r2SCAN meta-GGA gives CuSe (space group P4/nmm) (wavelength: 633, thickness: 10) a reflectivity difference ΔR between polarisations at λ = 633 nm of 13 points.